Simulation summary

CsAuF$_6$ [R$\bar{3}$], (11$\bar{2}$0) surface, 8.0 Å thick layer by PBEsol => calculated smallest direct gap 2.498 eV
K2SrCd2O4 [C2/m] by HISS => calculated smallest direct gap 3.391 eV
NaRaIrH6 [F-43m], (110) surface, 5.6 Å film by HSE06 => calculated smallest direct gap 4.228 eV
AgGaOS [P2$_1$/c], (001) surface, 8.7 Å thick layer by r²SCAN => calculated smallest direct gap 2.180 eV
MgZnS$_2$ [P3m1], (11$\bar{2}$0) surface, 9.7 Å thick layer by PBEsol+D3 => calculated smallest direct gap 2.801 eV
ZrGeSSe$_3$ [Cmc2$_1$] by r²SCAN => calculated smallest direct gap 1.037 eV
SrBe2P2 [I4/mmm] by HSE06 => calculated smallest direct gap 1.491 eV, hole eff. mass (directional harmonic avg.) 0.256 m₀
tetragonal strontium gallium aluminum selenide SrGaAlSe₄(100) slab [P4/nbm], thickness t = 3.8 Å by r2SCAN+D3(BJ)-ATM => calculated smallest direct gap 2.913 eV